First-principles data

r²SCAN run on Rh6ULi5 [Cmmm, orthorhombic] finished: R(450 nm) = 55 %, R(550 nm) = 58 %, R(633 nm) = 60 %, R(650 nm) = 60 %